DFT results

Q: What does r2SCAN+D4 give for Fr2AgBiBr2Cl4 (space group I4/mmm)?
A: The static relative permittivity is 10.7.

Q: What does r2SCAN+D3(BJ)-ATM give for CaC2-type BaO₂ (+1.5% axial strain in the [001] direction)?
A: The static relative permittivity is 13.8.
Measurements on unstrained BaO2 (C11, I4/mmm) find a static permittivity of 10.7 (at 2 MHz).